First-principles data

- Br4I2K2Te (space group C2/m), (010) plane strained biaxially by -3%: GGA-PBEsol (remark: doubtful) average electron effective mass 0.45 mₑ
- PbSnTe2 (space group P-1): r2SCAN+rVV10 average electron effective mass 0.19 mₑ
- GaInO4Zn (space group R3m): GGA-PBEsol average electron effective mass 0.19 mₑ [experiment: GaInO4Zn (amorphous): electron mass 0.34 m_e]
- ClHOSr (space group P6_3mc): r²SCAN average electron effective mass 0.42 mₑ
- C12H32N2Se9 (space group C2): rVV10 average electron effective mass 3.69 mₑ
- Bi2O6W (space group C2/m), (100) plane strained biaxially by -1%: r²SCAN average electron effective mass 2.33 mₑ
- C10H10F6IN2P (space group C2/m): rVV10 (remark: doubtful) average electron effective mass 2.62 mₑ
- Li2NbS4V (space group P-6m2): GGA-PBEsol average electron effective mass 0.88 mₑ
- Pb3CdSSe3 (space group Imm2), +2% uniaxial strain along [100]: r2SCAN+rVV10 (remark: doubtful) average electron effective mass 0.18 mₑ
- AuBaLaTe3 (space group Cmcm): GGA-PBEsol average electron effective mass 0.52 mₑ
- Hf3Si3N8 (space group R3), +3% biaxial strain in the (0001) plane: MS2 (remark: doubtful) average electron effective mass 0.85 mₑ
- AlGaP2Se4Te4 (space group P1), +1% strain along the [100] axis, no transverse cell relaxation: r²SCAN average electron effective mass 0.63 mₑ
- BaGe2O6Zn (space group R-3), cell parameters taken from SrZnGe2O6: mBJ average electron effective mass 0.51 mₑ
- C7H5N (space group Pc): HSE06+D3 average electron effective mass 2.12 mₑ
- ordered Hf0.25Ti0.75O2 (space group Cm): GGA-PBEsol average electron effective mass 0.67 mₑ
- Ba2LaO6Sb (space group R-3): GGA-PBEsol average electron effective mass 0.64 mₑ
- CdHgMg4Se8Sn2 (space group Pm): AK13 average electron effective mass 0.48 mₑ
- Br4Na2Zn (space group Cmmm), (001) plane strained biaxially by -1%: GLLB-SC average electron effective mass 0.49 mₑ
- CuF2LiPb2S2 (space group P-4m2), (001) plane strained biaxially by -3.6%: rSCAN average electron effective mass 0.32 mₑ
- rhombohedral S (space group R-3), at 0.5 GPa: DFT-LDA (remark: doubtful) average electron effective mass 0.46 mₑ
- C6H11NO2 (space group Pna21), at 2 GPa: rVV10 average electron effective mass 1.96 mₑ
- KRbS5 (space group Cm), cell parameters taken from RbKSe5: N12 average electron effective mass 1.12 mₑ
- C10H8I2N2Pt (space group C2/c), under 1.5 GPa pressure: HSE06+D3 (remark: doubtful) average electron effective mass 2.27 mₑ
- Br2Ca2FH (space group P-4m2): HSE average electron effective mass 0.55 mₑ